Calculated properties

Q: What does hybrid DFT (HSE06) give for the (10-11) surface of Pt2Sn5 (R-3m) (11.7 Å film)?
A: The work function is 4.25 eV.

Task: estimate the DFT (LDA) result for a sheet of ZrVSe4 (P2/m) (2 layers).
Answer: work function 5.70 eV

Task: estimate the mBEEF result for a bismuth dopant on a tellurium site (next to 2 Hf and 1 Zr) in a sheet of ordered Hf0.5Zr0.5STe (25% Bi doping) (remark: doubtful).
Answer: work function 5.50 eV

Q: What does r2SCAN+rVV10 give for the (001) surface of ScNiAl2 (Cmcm) (d_slab = 10.0 Å)?
A: The work function is 4.07 eV.